diamond cubic Si in Fd-3m, Al on Si's site next to interstitial Fe, in its lowest form at each charge by DD-r2SCAN → P_min (q = 0), lowest principal value of the elastic dipole tensor Pij (P > 0 for expansion) 4.1 eV, second-largest principal component of the elastic dipole tensor for charge state 0 (positive if the defect expands the lattice) 4.9 eV, P1 in the 0 charge state (elastic dipole principal values ordered P1 ≥ P2 ≥ P3, positive for dilatation of the crystal) 6.6 eV
monoclinic HfO2 in P2_1/c, Se_O, ground-state configuration in each charge state by DFT-r2SCAN (remark: not checked against measurements) → lowest of the three principal elastic dipole components, charge +2, Fermi level pinned to the VBM (positive = lattice dilation) 8.1 eV, elastic dipole P_mid (intermediate eigenvalue, positive for outward expansion of the crystal), charge +2, EF = VBM 13.9 eV, highest principal component of the elastic dipole tensor, P_max (charge state +2, Fermi level at the valence band maximum, positive for expansion of the host) 21.5 eV
hexagonal La2O3 in P-3m1, Al_La–O_i, ground-state configuration in each charge state by DFT-r2SCAN (remark: the pair may not be bound; not checked against measurements) → P_min (q = 0), lowest principal value of the elastic dipole tensor Pij (P > 0 for expansion) -13.0 eV, second-largest principal component of the elastic dipole tensor for charge state 0 (positive if the defect expands the lattice) -7.0 eV, P1 in the 0 charge state (elastic dipole principal values ordered P1 ≥ P2 ≥ P3, positive for dilatation of the crystal) 2.6 eV
ZrHfO4 in Pc, H_i, ordered alloy, at the energy minimum of the migration path by DFT-HSE06 (remark: a rival form or path lies close; not checked against measurements) → lowest of the three principal elastic dipole components, charge -1, Fermi level pinned to the VBM (positive = lattice dilation) -2.2 eV, elastic dipole P_mid (intermediate eigenvalue, positive for outward expansion of the crystal), charge -1, EF = VBM 5.8 eV, highest principal component of the elastic dipole tensor, P_max (charge state -1, Fermi level at the valence band maximum, positive for expansion of the host) 8.6 eV
4H-SiC, P_C–V_C, ground-state configuration in each charge state by DFT-HSE06 (remark: not checked against measurements) → lowest of the three principal elastic dipole components, charge -1, Fermi level pinned to the VBM (positive = lattice dilation) -4.8 eV, elastic dipole P_mid (intermediate eigenvalue, positive for outward expansion of the crystal), charge -1, EF = VBM 19.4 eV, highest principal component of the elastic dipole tensor, P_max (charge state -1, Fermi level at the valence band maximum, positive for expansion of the host) 29.6 eV
alpha-MoSi2 in I4/mmm, Sc_Mo by RPBE (remark: not checked against measurements) → lowest eigenvalue of the elastic dipole tensor (positive for lattice expansion) 6.8 eV, middle principal value of the elastic dipole tensor Pij (positive = expands the crystal) 6.8 eV, highest principal component of the elastic dipole tensor, P_max (positive for expansion of the host) 13.8 eV
cubic Y2O3 in Ia-3, Cu on Y's site, in its lowest form at each charge by DD-r2SCAN (remark: the supercell may bias an open shell's anisotropy; not checked against measurements) → P_min (q = 0), lowest principal value of the elastic dipole tensor Pij (P > 0 for expansion) -14.7 eV, second-largest principal component of the elastic dipole tensor for charge state 0 (positive if the defect expands the lattice) -14.7 eV, P1 in the 0 charge state (elastic dipole principal values ordered P1 ≥ P2 ≥ P3, positive for dilatation of the crystal) -10.8 eV
wurtzite GaN in P63mc, Rh on Ga's site, in its lowest form at each charge by DFT-r2SCAN (remark: not checked against measurements) → P_min (q = 0), lowest principal value of the elastic dipole tensor Pij (P > 0 for expansion) 0.4 eV, second-largest principal component of the elastic dipole tensor for charge state 0 (positive if the defect expands the lattice) 7.6 eV, P1 in the 0 charge state (elastic dipole principal values ordered P1 ≥ P2 ≥ P3, positive for dilatation of the crystal) 7.6 eV
monoclinic ZrO2, V_O, ground-state configuration in each charge state by DFT-r2SCAN (remark: the supercell may bias an open shell's anisotropy; not checked against measurements) → lowest of the three principal elastic dipole components, charge +1, Fermi level pinned to the VBM (positive = lattice dilation) -3.7 eV, elastic dipole P_mid (intermediate eigenvalue, positive for outward expansion of the crystal), charge +1, EF = VBM -1.1 eV, highest principal component of the elastic dipole tensor, P_max (charge state +1, Fermi level at the valence band maximum, positive for expansion of the host) 0.4 eV
quartz (SiO2) in P3_221, C_O–F_i, ground-state configuration in each charge state by DFT-r2SCAN (remark: not checked against measurements) → lowest of the three principal elastic dipole components, charge -1, Fermi level pinned to the VBM (positive = lattice dilation) 0.6 eV, elastic dipole P_mid (intermediate eigenvalue, positive for outward expansion of the crystal), charge -1, EF = VBM 3.4 eV, highest principal component of the elastic dipole tensor, P_max (charge state -1, Fermi level at the valence band maximum, positive for expansion of the host) 9.5 eV
alpha-Co, V_Co, in the lowest-energy configuration along its migration path by DFT-PBEsol (remark: the same calculation in RPBE missed its lab check) → lowest eigenvalue of the elastic dipole tensor (positive for lattice expansion) -5.2 eV, middle principal value of the elastic dipole tensor Pij (positive = expands the crystal) -5.2 eV, highest principal component of the elastic dipole tensor, P_max (positive for expansion of the host) -4.4 eV
β-Si3N4, Mg_i, in the lowest-energy configuration along its migration path by DFT-HSE06 (remark: not checked against measurements) → lowest of the three principal elastic dipole components, charge +2, Fermi level pinned to the VBM (positive = lattice dilation) -0.1 eV, elastic dipole P_mid (intermediate eigenvalue, positive for outward expansion of the crystal), charge +2, EF = VBM 5.2 eV, highest principal component of the elastic dipole tensor, P_max (charge state +2, Fermi level at the valence band maximum, positive for expansion of the host) 5.2 eV
C in Fd-3m, C_i–C_i, ground-state configuration in each charge state by DFT-HSE06 → lowest of the three principal elastic dipole components, charge +1, Fermi level pinned to the VBM (positive = lattice dilation) 19.4 eV, elastic dipole P_mid (intermediate eigenvalue, positive for outward expansion of the crystal), charge +1, EF = VBM 22.1 eV, highest principal component of the elastic dipole tensor, P_max (charge state +1, Fermi level at the valence band maximum, positive for expansion of the host) 122.1 eV
ZnGaInO4 in P2/m, In_Ga, cation-ordered structure, lowest-energy configuration for each charge state by DFT-HSE06 (remark: not checked against measurements) → P_min (q = 0), lowest principal value of the elastic dipole tensor Pij (P > 0 for expansion) 8.4 eV, second-largest principal component of the elastic dipole tensor for charge state 0 (positive if the defect expands the lattice) 9.9 eV, P1 in the 0 charge state (elastic dipole principal values ordered P1 ≥ P2 ≥ P3, positive for dilatation of the crystal) 10.0 eV
c-In2O3, Fe_i, in the lowest-energy configuration along its migration path by DFT-PBEsol (remark: the supercell may bias an open shell's anisotropy; not checked against measurements) → lowest of the three principal elastic dipole components, charge +3, Fermi level pinned to the VBM (positive = lattice dilation) 8.9 eV, elastic dipole P_mid (intermediate eigenvalue, positive for outward expansion of the crystal), charge +3, EF = VBM 10.9 eV, highest principal component of the elastic dipole tensor, P_max (charge state +3, Fermi level at the valence band maximum, positive for expansion of the host) 16.8 eV
corundum (Al2O3), Ga_i, in the lowest-energy configuration along its migration path by DFT-r2SCAN (remark: a rival form or path lies close; not checked against measurements) → lowest of the three principal elastic dipole components, charge +3, Fermi level pinned to the VBM (positive = lattice dilation) 9.4 eV, elastic dipole P_mid (intermediate eigenvalue, positive for outward expansion of the crystal), charge +3, EF = VBM 11.2 eV, highest principal component of the elastic dipole tensor, P_max (charge state +3, Fermi level at the valence band maximum, positive for expansion of the host) 53.5 eV
θ-TaN in P-6m2, F_N–V_N, in the lowest-energy configuration along its migration path by RPBE (remark: a rival form or path lies close; a doubtful electronic state; not checked against measurements) → lowest eigenvalue of the elastic dipole tensor (positive for lattice expansion) 1.6 eV, middle principal value of the elastic dipole tensor Pij (positive = expands the crystal) 7.9 eV, highest principal component of the elastic dipole tensor, P_max (positive for expansion of the host) 14.7 eV
B20 CoSi in P2_13, Sc_Co by DFT-PBEsol (remark: not checked against measurements) → lowest eigenvalue of the elastic dipole tensor (positive for lattice expansion) 17.9 eV, middle principal value of the elastic dipole tensor Pij (positive = expands the crystal) 17.9 eV, highest principal component of the elastic dipole tensor, P_max (positive for expansion of the host) 23.3 eV
GaAs, F_As, ground-state configuration in each charge state by DFT-r2SCAN → lowest of the three principal elastic dipole components, charge +2, Fermi level pinned to the VBM (positive = lattice dilation) -1.3 eV, elastic dipole P_mid (intermediate eigenvalue, positive for outward expansion of the crystal), charge +2, EF = VBM 6.2 eV, highest principal component of the elastic dipole tensor, P_max (charge state +2, Fermi level at the valence band maximum, positive for expansion of the host) 6.9 eV
HfSiO4 in I4_1/amd, V_O, ground-state configuration in each charge state by DD-r2SCAN (remark: not checked against measurements) → P_min (q = 0), lowest principal value of the elastic dipole tensor Pij (P > 0 for expansion) -8.8 eV, second-largest principal component of the elastic dipole tensor for charge state 0 (positive if the defect expands the lattice) -3.9 eV, P1 in the 0 charge state (elastic dipole principal values ordered P1 ≥ P2 ≥ P3, positive for dilatation of the crystal) -3.3 eV
AlN, Zr_Al, ground-state configuration in each charge state by DFT-HSE06 (remark: not checked against measurements) → lowest of the three principal elastic dipole components, charge -1, Fermi level pinned to the VBM (positive = lattice dilation) 3.7 eV, elastic dipole P_mid (intermediate eigenvalue, positive for outward expansion of the crystal), charge -1, EF = VBM 20.9 eV, highest principal component of the elastic dipole tensor, P_max (charge state -1, Fermi level at the valence band maximum, positive for expansion of the host) 20.9 eV
monoclinic Ga2O3, Ge_Ga, ground-state configuration in each charge state by DFT-HSE06 (remark: not checked against measurements) → lowest of the three principal elastic dipole components, charge +1, Fermi level pinned to the VBM (positive = lattice dilation) -1.9 eV, elastic dipole P_mid (intermediate eigenvalue, positive for outward expansion of the crystal), charge +1, EF = VBM -0.9 eV, highest principal component of the elastic dipole tensor, P_max (charge state +1, Fermi level at the valence band maximum, positive for expansion of the host) -0.2 eV
θ-Al2Cu in I4/mcm, Al_Cu by RPBE (remark: not checked against measurements) → lowest eigenvalue of the elastic dipole tensor (positive for lattice expansion) 4.1 eV, middle principal value of the elastic dipole tensor Pij (positive = expands the crystal) 4.1 eV, highest principal component of the elastic dipole tensor, P_max (positive for expansion of the host) 4.9 eV
NiSi2 in Fm-3m, Ge_Si–V_Si, in the lowest-energy configuration along its migration path by RPBE (remark: not checked against measurements) → lowest eigenvalue of the elastic dipole tensor (positive for lattice expansion) -6.5 eV, middle principal value of the elastic dipole tensor Pij (positive = expands the crystal) -6.2 eV, highest principal component of the elastic dipole tensor, P_max (positive for expansion of the host) -4.4 eV